| Crystal | Theory | Remark | Thermochemical reaction threshold ΔE(0 K) [eV] |
|---|---|---|---|
| electron-impact ion-pair formation from gas-phase Nb(CF3)Cl4 yielding NbCl4⁺ and CF3⁻ | r²SCAN-D4//ωB97X-D3(BJ) | not checked against measurements | 7.61 |
| gas-phase dissociative electron attachment e⁻ + TiCp(OMe) → Ti(OMe) + Cp⁻ | CCSD(T)//ωB97X-D3(BJ) | not checked against measurements; a ground state's spin is unsure | 3.09 |
| gas-phase dissociative ionization e⁻ + VH(vinyl)3 → V(vinyl)3 + H⁺ + 2 e⁻ | B2GP-PLYP-D3(BJ)//ωB97X-D3(BJ) | not checked against measurements | 15.65 |
| gas-phase dissociative ionization e⁻ + AsH(NMe2) → AsH + NMe2⁺ (rearranged) + 2 e⁻ | CCSD(T)//ωB97X-D3(BJ) | not checked against measurements | 8.06 |
| gas-phase dissociative ionization e⁻ + YH(NEtMe)2 → YH(NEtMe)⁺ (rearranged) + NEtMe + 2 e⁻ | PBE0-D3(BJ)//ωB97X-D3(BJ) | not checked against measurements | 8.91 |
| the gas-phase dissociative electron attachment e⁻ + Sb(NHMe)3 → Sb(NHMe)2 + NHMe⁻ | ωB97M-V//ωB97X-D3(BJ) | not checked against measurements | 2.21 |
| gas-phase dissociative electron attachment e⁻ + BMe2(StBu) → BMe(StBu) + CH3⁻ | CCSD(T)//ωB97X-D3(BJ) | not checked against measurements | 4.11 |
| gas-phase dissociative ionization e⁻ + SbH(tBu)2 → Sb(tBu)2⁺ + H + 2 e⁻ | r²SCAN-D4//ωB97X-D3(BJ) | not checked against measurements | 9.76 |